LAK on r²SCAN geometries run on amorphous 1:1:4 indium-gallium-zinc oxide, Zn atom (bonded to 4 O at 1.91 to 2.02 Å), defect-free quenched configuration #6 (remark: such values missed their lab check; a learned potential made the glass; the sign means little, as η is near 1) finished: ⁶⁷Zn NMR quadrupolar coupling parameter C_Q = -19.7 MHz
HSE06 on r²SCAN geometries run on a-In-Zn-O (cation ratio In:Zn = 2:1), Zn atom (neighbours O at 1.92, 1.93 and 1.94 Å; nearest metal In at 2.83 Å; 2.1 Å from the defect) at an O vacancy (charge +2; the missing O was bonded to 2 In and 2 Zn; nearest metals Zn at 2.1 Å, In at 2.4 Å, Zn at 2.5 Å, In at 2.7 Å and In at 3.2 Å) (remark: such values missed their lab check; a learned potential made the glass) finished: ⁶⁷Zn NMR quadrupolar coupling parameter C_Q = 46.9 MHz, asymmetry parameter η of the electric field gradient tensor = 0.26
LAK on r²SCAN geometries run on a-In-Zn-O (cation ratio In:Zn = 1:2), Zn atom (bonded to 4 O; 2.57 Å from the defect) at interstitial H (charge +1; as a hydroxyl; nearest metals Zn at 2.4 Å, Zn at 2.4 Å, Zn at 2.5 Å, Zn at 2.6 Å and In at 2.6 Å) (remark: such values missed their lab check; a learned potential made the glass) finished: ⁶⁷Zn NMR quadrupolar coupling parameter C_Q = 30.5 MHz
LAK on r²SCAN geometries run on a-In-Zn-O (cation ratio In:Zn = 1:3), Zn atom (bonded to 4 O; 3.27 Å from the defect) at an O vacancy holding two H (charge +2; as one H on metal and a hydroxyl; the missing O was bonded to 4 Zn; nearest metals Zn at 1.9 Å, Zn at 1.9 Å, Zn at 2.1 Å, Zn at 3.2 Å and Zn at 3.4 Å) (remark: such values missed their lab check; a learned potential made the glass; the sign means little, as η is near 1) finished: ⁶⁷Zn NMR quadrupolar coupling parameter C_Q = 12.9 MHz